DFT results

1. rubidium thulium magnesium telluride (RbTmMgTe3) (space group Cmcm): r²SCAN+rVV10 conduction-band effective mass 0.46 m₀
2. C13H10ClN3O3 (space group P-1): r²SCAN+rVV10 conduction-band effective mass 6.40 m₀
3. RbIF4 (space group C2/c): r²SCAN conduction-band effective mass 2.50 m₀
4. K2CdSeS (space group P21/m): r²SCAN+rVV10 conduction-band effective mass 0.29 m₀